Formula; Symmetry; System; Functional; Remark; Result; lab value
Au2Ti; I4/mmm, #139; -; r2SCAN+rVV10; -; "density of states within about 0.4 eV of the Fermi level 0.511 states/eV per atom; spin polarisation near the Fermi level 43.37 %; largest spin moment on one atom 0.442 μB"; -
monoclinic NaOH; P21/m; (010) surface, 8.4 Å film; r2SCAN+D4; -; ionization potential 4.45 eV; -
diamond-cubic Ge; Fd-3m; (001) surface, 8.6 Å film, hydrogen-capped; RPBE; -; calculated band gap 1.12 eV; -
Ga5InP6; P1, #1; -; HSE06; -; "calculated widest gap near the Fermi level 1.908 eV; calculated gap between filled and empty levels 1.908 eV"; -
GaBSb2; R3m, #160; (11-20) slab, 6.0 Å thick; r2SCAN; -; ionization potential 4.16 eV; -
NiCoSi2; -; thin film exposing the (110) face, t_film ≈ 9 Å, surface ∥ parent {110}_tet, Fe replacing the outermost Co; r2SCAN; -; calculated band gap 0.00 eV; -
BiVLiNaO6; R3, #146; -; revPBE; -; "highest zone-centre vibration of the computed cell 726.2 cm⁻¹; energy of mixing from Li2VBiO6 and Na2VBiO6 in the R3 structure -2.088 meV/atom"; -
HgCdTe2; P3m1, #156; (11-20) slab, 9.2 Å thick; optB86b-vdW; -; electron affinity 4.18 eV; -
Au6SbAsS6; R3, #146; -; RPBE; doubtful: it includes the strain energy of another functional's geometry; energy of mixing from Au3AsS3 and Au3SbS3 in the R3c structure 3.574 meV/atom; -
GaAlO3; R-3; N substituting for O, 16.7% N; PBE; -; "net spin moment of the cell 1 μB; largest spin moment on one atom 0.565 μB"; -
InBAsBi; R3m; Se substituting for Bi, 25% Se; r2SCAN; doubtful; density of states within about 0.4 eV of the Fermi level 0.175 states/eV per atom; -
MoWTe4; Pm, #6; -; PBE; doubtful: it includes the strain energy of another functional's geometry; formation energy -0.16 eV per atom; -
CoIrGeSi; P21, #4; (100) slab, 18.4 Å thick; PBEsol; -; density of states within about 0.2 eV of the Fermi level 0.558 states/eV per atom; -
TiHfBN; R3m, #160; Hf-site Pb, 1 out of 7; PBE; -; "lattice constant a 3.212 Å; lattice constant c 16.10 Å; mean distance from the doped site to its 6 nearest neighbours 2.480 Å; change in volume per atom 2.581 %"; -
Ti2NbTa2C5; R3m; N substituting for C (next to 3 Nb and 3 Ta), 20% N; TPSS; doubtful: the average over energy may be far from the value at the Fermi level itself, and can even change the other way; density of states within about 0.4 eV of the Fermi level 0.320 states/eV per atom; -
Al3In; P63/mmc, #194; (0001) slab, 5.1 Å thick; RPBE; -; work function 3.71 eV; -
Ni2CoS4; I41/amd, #141; Co-site Bi, 1 out of 4; LAK; doubtful: it includes the strain energy of another functional's geometry; substitution energy -0.07 eV; -
CsRbSnBr3I3; C2; -; PET-OMAD-S (machine-learned potential); doubtful: the cell and its end members may not have kept one structure; energy of mixing from Cs2SnBr3I3 and Rb2SnBr3I3 in the Fmm2 structure -2.046 meV/atom; -
MgZnO2; I41/amd; (001) surface, 4.3 Å film; LDA; -; calculated band gap 1.10 eV; Mg0.5Zn0.5O (alloy): band gap 4.5 eV (film, metastable solid solution)
Ni2Pd; P-3m1, #164; (10-10) slab, 6.9 Å thick; PBE; doubtful; net magnetic moment 0.58 μB per atom; -
PdCo2Fe3; Cmmm, #65; (100) slab, 4.0 Å thick; MACE-MPA-0 (machine-learned potential); -; surface energy 1.78 J/m²; -
Mg4LaSi3; P4/mmm, #123; neutral H interstitial defect, 32-atom supercell, referenced to the pure elements; PBEsol; -; formation energy -0.07 eV; -
AgAu5; -; thin film exposing the (100) face, roughly 14 Å in thickness, a {111} face of the cubic parent, outermost gold substituted with platinum; PBE; doubtful; density of states within about 0.2 eV of the Fermi level 0.567 states/eV per atom; -
Pt4Te5S3; -; two-dimensional (2D) nanosheet; HSE06@PBE; -; calculated band gap 1.02 eV; -